Calculated properties

Compound	Symmetry	System	Method	Remark	Result
Ca2PtPd3Ga4	P-4m2, tetragonal	neutral calcium antisite on the palladium site (Ca_Pd) (5-fold site), 30 atoms/cell	HSE06	-	density of states N(E) averaged over approximately EF ± 0.4 eV 0.349 states/eV per atom
TaCo2	Fd-3m, cubic	indium incorporated on the cobalt sublattice (In_Co), sublattice concentration 1/16	PBEsol	-	density of states N(E) averaged over approximately EF ± 0.4 eV 1.351 states/eV per atom; spin polarization near the Fermi level -0.82 %; largest on-site spin moment 0.027 Bohr magnetons
V2Ru3	I4/mmm	Mn substituting for V, 1 in 10	HSE06	-	density of states N(E) averaged over approximately EF ± 0.4 eV 0.383 states/eV per atom; spin polarization near the Fermi level 15.88 %; net spin magnetic moment per cell 5.074 Bohr magnetons; largest on-site spin moment 4.061 Bohr magnetons
Sr2CaCu2	P4/mbm, tetragonal	-	rev-vdW-DF2	-	density of states N(E) averaged over approximately EF ± 0.4 eV 0.631 states/eV per atom
Co3Al3Si	R-3m, rhombohedral	neutral silicon monovacancy (V_Si), 28 atoms/cell	PBEsol	-	density of states N(E) averaged over approximately EF ± 0.4 eV 0.546 states/eV per atom; spin polarization near the Fermi level 7.33 %; net spin magnetic moment per cell 2.359 Bohr magnetons; largest on-site spin moment 0.216 Bohr magnetons
Ag2F5	P-1	-	HSE06	-	density of states N(E) averaged over approximately EF ± 0.4 eV 0.091 states/eV per atom
CuZnBi	F-43m, cubic	neutral copper monovacancy (V_Cu), 24 atoms/cell	HSE06	-	density of states N(E) averaged over approximately EF ± 0.4 eV 0.279 states/eV per atom
Ti5Nb2Au	I4/mmm, tetragonal	neutral titanium monovacancy (V_Ti) (next to 8 Ti), 32 atoms/cell	r2SCAN	-	density of states N(E) averaged over approximately EF ± 0.4 eV 1.338 states/eV per atom
TaV5Cr2	I4/mmm, tetragonal	-	PBEsol	-	density of states N(E) averaged over approximately EF ± 0.4 eV 1.301 states/eV per atom; GH 20.80 GPa; modulus of elasticity (Hill average) 60.43 GPa; frequency of the highest optical mode at Γ in the computed cell 305.3 1/cm; ΔE_mix vs. P4/mmm V3Cr and P4/mmm Ta3Cr 32.78 meV per atom; polycrystalline Poisson's ratio ν (Hill average) 0.453
ScNi4Au	F-43m, cubic	neutral scandium monovacancy (V_Sc), 24 atoms/cell	r2SCAN	-	density of states N(E) averaged over approximately EF ± 0.4 eV 1.159 states/eV per atom
Sr2N2I	P-1, triclinic	lanthanum incorporated on the strontium sublattice (La_Sr), sublattice concentration 1/12	HSE06	-	density of states N(E) averaged over approximately EF ± 0.4 eV 0.161 states/eV per atom
L12 MnPt3	Pm-3m, cubic	tantalum incorporated on the manganese sublattice (Ta_Mn), sublattice concentration 1/8	r2SCAN	doubtful	density of states N(E) averaged over approximately EF ± 0.4 eV 0.667 states/eV per atom